Computed values

Sc₄Ni₃In (space group R3̄m) by r²SCAN+rVV10 → volume 17.1 Å³/atom
SrTa₂P₂O₁₁ (space group Cm) by r²SCAN → volume 13.8 Å³/atom